Q: What does CCSD(T)//PBE0-D3(BJ) give for the gas-phase reaction AuBr → Au + Br (remark: not checked against measurements)?
A: The bond dissociation enthalpy at 298 K is 251.3 kJ/mol.

Task: estimate the ωB97M(2)//PBE0-D3(BJ) result for the gas-phase reaction Sc(tfac)3 → Sc(tfac)2 + tfac (tfac: trifluoroacetylacetonato) (remark: not checked against measurements; the functionals disagree widely).
Answer: bond dissociation enthalpy at 298 K 489.6 kJ/mol

Task: estimate the ωB97M(2)//PBE0-D3(BJ) result for the gas-phase reaction Sn(vinyl)Cl3 → SnCl3 + vinyl (remark: not checked against measurements).
Answer: bond dissociation enthalpy at 298 K 318.2 kJ/mol

Q: What does r2SCAN-D4//PBE0-D3(BJ) give for the gas-phase reaction PdCl2(tmeda) → PdCl2 + tmeda (tmeda: tetramethylethylenediamine) (remark: not checked against measurements; spin-orbit coupling is treated only roughly; the program warned about an electronic state)?
A: The bond dissociation enthalpy at 298 K is 306.3 kJ/mol.

Q: What does ωB97M(2)//PBE0-D3(BJ) give for the gas-phase reaction VEt4 → VEt3 + Et?
A: The bond dissociation enthalpy at 298 K is 203.1 kJ/mol.

Q: What does CCSD(T)//PBE0-D3(BJ) give for the gas-phase reaction Al(NMe2)2(OH) → Al(NMe2)2 + OH (remark: not checked against measurements)?
A: The bond dissociation enthalpy at 298 K is 539.8 kJ/mol.

Q: What does CCSD(T)//PBE0-D3(BJ) give for the gas-phase reaction ZrF4(py) → ZrF4 + pyridine (py: pyridine) (remark: not checked against measurements)?
A: The bond dissociation enthalpy at 298 K is 106.6 kJ/mol.

Q: What does ωB97M-V//PBE0-D3(BJ) give for the gas-phase reaction SnHMe3 → SnHMe2 + Me?
A: The bond dissociation enthalpy at 298 K is 292.7 kJ/mol, the Gibbs energy of reaction at 298 K and 1 bar is 244 kJ/mol, the Gibbs energy of reaction at 500 K and 1 bar is 210 kJ/mol and the Gibbs energy of reaction at 700 K and 1 bar is 176 kJ/mol.

Task: estimate the CCSD(T)//PBE0-D3(BJ) result for the gas-phase reaction GeI3 → GeI2 + I.
Answer: bond dissociation enthalpy at 298 K 92.5 kJ/mol

Task: estimate the ωB97M-V//PBE0-D3(BJ) result for the gas-phase reaction WCl5(OSiMe3) → WCl5 + OSiMe3 (remark: not checked against measurements; unsure, as CCSD(T) disagrees; spin-orbit coupling is treated only roughly).
Answer: bond dissociation enthalpy at 298 K 316.1 kJ/mol, Gibbs energy of reaction at 298 K and 1 bar 260 kJ/mol, Gibbs energy of reaction at 500 K and 1 bar 220 kJ/mol and Gibbs energy of reaction at 700 K and 1 bar 180 kJ/mol

Q: What does r2SCAN-D4//PBE0-D3(BJ) give for the gas-phase reaction Ru(iPrCp)2 → Ru(iPrCp) + iPrCp (remark: not checked against measurements)?
A: The bond dissociation enthalpy at 298 K is 570.7 kJ/mol.

Q: What does r2SCAN-D4//PBE0-D3(BJ) give for the gas-phase reaction ZrCl3(NEtMe) → ZrCl2(NEtMe) + Cl (remark: not checked against measurements)?
A: The bond dissociation enthalpy at 298 K is 489.9 kJ/mol.

Task: estimate the CCSD(T)//PBE0-D3(BJ) result for the gas-phase reaction SnCl2(NCMe) → SnCl2 + MeCN (NCMe: acetonitrile) (remark: not checked against measurements).
Answer: bond dissociation enthalpy at 298 K 53.1 kJ/mol

Q: What does ωB97M(2)//PBE0-D3(BJ) give for the gas-phase reaction GeCl2(OiPr)2 → GeCl(OiPr)2 + Cl?
A: The bond dissociation enthalpy at 298 K is 395.9 kJ/mol.

Q: What does r2SCAN-D4//PBE0-D3(BJ) give for the gas-phase reaction Zn(acac)2(OH2) → Zn(acac)2 + H2O (acac: acetylacetonato) (remark: not checked against measurements; a ligand is only loosely held)?
A: The bond dissociation enthalpy at 298 K is 24.3 kJ/mol.

Q: What does r2SCAN-D4//PBE0-D3(BJ) give for the gas-phase reaction Cd(NMe2) → Cd + NMe2 (remark: not checked against measurements)?
A: The bond dissociation enthalpy at 298 K is 23.3 kJ/mol.

Q: What does CCSD(T)//PBE0-D3(BJ) give for the gas-phase reaction Zr(NCO)(NMe2)3 → Zr(NMe2)3 + NCO (remark: not checked against measurements)?
A: The bond dissociation enthalpy at 298 K is 526.7 kJ/mol.

Task: estimate the PBE0-D3(BJ) result for the gas-phase reaction LaF3 → LaF2 + F (remark: not checked against measurements).
Answer: bond dissociation enthalpy at 298 K 635.7 kJ/mol and reaction entropy at 298 K and 1 bar 130 J/(mol K)

Q: What does CCSD(T)//PBE0-D3(BJ) give for the gas-phase reaction Zr(OEt)4 → Zr(OEt)3 + OEt (remark: not checked against measurements)?
A: The bond dissociation enthalpy at 298 K is 477.2 kJ/mol.

Task: estimate the ωB97M(2)//PBE0-D3(BJ) result for the gas-phase reaction InMe2(OMe) → InMe2 + OMe (remark: not checked against measurements).
Answer: bond dissociation enthalpy at 298 K 335.3 kJ/mol

Task: estimate the ωB97M(2)//PBE0-D3(BJ) result for the gas-phase reaction Mo(C2H4)(CO)5 → Mo(C2H4)(CO)4 + CO (remark: this method missed its lab check).
Answer: bond dissociation enthalpy at 298 K 149.4 kJ/mol

Q: What does CCSD(T)//PBE0-D3(BJ) give for the gas-phase reaction AuMe3(OH2) → AuMe3 + H2O?
A: The bond dissociation enthalpy at 298 K is 59.8 kJ/mol.

Task: estimate the r2SCAN-D4//PBE0-D3(BJ) result for the gas-phase reaction GeCl2(thf) → GeCl2 + THF (thf: tetrahydrofuran) (remark: not checked against measurements).
Answer: bond dissociation enthalpy at 298 K 77.7 kJ/mol

Task: estimate the PBE0-D3(BJ) result for the gas-phase reaction HfF4(OMe2) → HfF4 + Me2O (remark: not checked against measurements).
Answer: bond dissociation enthalpy at 298 K 77.5 kJ/mol and reaction entropy at 298 K and 1 bar 141 J/(mol K)